First-principles data

WMoS$_{2}$Se$_{2}$ [#156] (uniaxially strained by +2% along [11$\bar{2}$0], zero transverse strain) was studied in PBE+D3(BJ), where its average nearest-neighbor distance equals 2.447 angstrom, its shortest S nearest-neighbour distance equals 2.403 angstrom and its distance from S to its farthest first-shell neighbor equals 2.423 angstrom. La2I3Br3 [P-6] (-3% biaxial strain in the (11-20) plane) was studied in LDA, where its theoretical VBM–CBM gap equals 2.41 eV. Pd$_{2}$NiPtGe$_{4}$ [#6] ((001) biaxial strain, ε = -1.6%) was studied in SevenNet-0 (machine-learned potential), where its atomic volume equals 15.7 Å³ per atom. Rb$_{2}$MnF$_{4}$ [#139] was studied in LDA, where its total magnetic moment per atom equals 0.00 μ_B/atom.